| crystal | system | method | remark | result |
|---|---|---|---|---|
| gaseous Si(nPr)Cl | name: chloro(propyl)silicon | ωB97X-D3(BJ) | - | vibrational zero-point energy 2.601 eV |
| elementary step Ti(NH2)(HI)I2* → Ti(NH2)I2* + HI* on TiN(100) with mixed N/Ti termination | - | harmonic transition-state theory on r²SCAN+rVV10//rev-vdW-DF2 | the same calculation in rev-vdW-DF2 missed its lab check on barriers; a bond is so stretched that an adsorbate may be little more than its pieces; the path may not begin at the reactant's pose | decadic logarithm of the forward rate coefficient in s⁻¹ at 200 °C 10.4; decadic logarithm of the forward rate coefficient in s⁻¹ at 300 °C 10.7; decadic logarithm of the forward rate coefficient in s⁻¹ at 400 °C 11.0 |
| AlF3 (amorphous) | reaction AlI* + F* + HI(g) → AlI2* + HF(g) at a top Al atom (originally bonded to 5 F), 1.39 nm^2 surface supercell | ωB97M-V//r²SCAN+rVV10 | not checked against measurements; one site of one small amorphous model | reaction energy of ligand uptake 0.62 eV |
| fluorinated α-Al2O3 (0001) surface, bridging F density 15.3 nm⁻², following replacement of 2.9 O nm⁻² at 2 F per O | 1.37 nm^2 surface supercell | r²SCAN+rVV10 | a rebuilt layer, which a real surface needn't reach | mean q_Bader(Al) before modification, lifted surface Al bonded to 2 added F atoms 2.62 e; mean Bader charge on the modified surface, lifted Al bonded to 2 added F 2.64 e; mean length of the intact back bonds to F before the modification (lifted surface Al bonded to 2 F of the added atoms) 1.757 Å; mean length of the intact back bonds to F after the modification (lifted surface Al bonded to 2 F of the added atoms) 1.795 Å |